Calculated properties

crystal; system; method; remark; Al 2p BE shift vs. pristine crystal [eV]
corundum (Al₂O₃); pair made of interstitial H and a Hf atom occupying an Al lattice site, charge 0, atom: Al with 1 H at 1.77 Å and 6 O at 1.88 to 2.06 Å, 1.8 Å from the defect; PBEsol ΔSCF on r²SCAN geometries; such values missed their lab check, which had only other elements; 0.08